Calculated properties

1. CoCp(CO)2 adsorbed on fluorinated monoclinic HfO2(001), with 7.6 bridging F per nm², molecular adsorbate, areal density 0.95 nm⁻²: HSE06-D3//r2SCAN+rVV10 (remark: not checked against measurements; one of several forms of this termination; the surface is metastable, as it has a lower form) energy of adsorption, negative when adsorption is favorable -0.94 eV
2. Hf(NEtMe)4 adsorbed on Si(100)-(2×1), with one OH and one H on each dimer, and every OH on the same side of the row, molecular adsorbate, areal density 0.42 nm⁻²: ωB97M-V//r2SCAN+rVV10 (remark: not checked against measurements; at best metastable, as a reacted form is lower in r2SCAN+rVV10) energy of adsorption, negative when adsorption is favorable -1.06 eV
3. MeCHO adsorbed on amorphous SiO2 with 2.1 OSiMe3 and 2.1 OH per nm², coverage 0.69 per nm², intact: ωB97M-V//r2SCAN+rVV10 (remark: not checked against measurements; distant slab atoms move, so it may depend on the cell's size; one small patch, and a learned potential made the glass; the surface is metastable, as it has a lower form; at best metastable, as a reacted form is lower in r2SCAN+rVV10) energy of adsorption, negative when adsorption is favorable -0.63 eV
4. 2-dimethylaminoethanol adsorbed on hydroxylated α-Al2O3(0001), with 15.3 bridging OH per nm², coverage 0.73 per nm², intact: rev-vdW-DF2//r2SCAN+rVV10 (remark: not checked against measurements) energy of adsorption, negative when adsorption is favorable -0.97 eV
5. Mo(C6H6)2 adsorbed on Mo(110) precovered with 4.6 O per nm², 1.75 nm² cell: RPBE//rev-vdW-DF2 (remark: the same calculation in rev-vdW-DF2 missed its lab check on clean surfaces) Ead (negative = bound) 0.06 eV, change in adsorption energy relative to the clean surface (positive = weaker binding) 0.22 eV